Simulation summary

| Compound | Symmetry | Case | Method | ⁶⁹Ga quadrupole coupling constant [MHz] | net unpaired spin inside the atomic Voronoi polyhedron [electrons] |
|---|---|---|---|---|---|
| beta-Ga2O3 | C2/m | Cl on O's site next to Zn on Ga's site, charge +1, spin 1/2, on the Ga site with 4 O at a mean 1.84 Å and the O site with 3 Ga at a mean 1.91 Å, about C1 symmetry, nucleus: Ga with 4 O at 1.82 to 1.88 Å, 3.12 Å from the atom with the most spin | PBEsol on HSE06 geometries | 20.5 | -0.002 |
| wurtzite gallium(III) nitride | P63mc | interstitial Be adjacent to a Fe-for-Ga substitution, charge +1, spin 2, about Cs symmetry, nucleus: Ga with 4 N at 1.92 to 1.96 Å, 2.98 Å from the atom with the most spin, mean of 2 alike | DD-PBE0 on HSE06 geometries | 6.25 | 0.010 |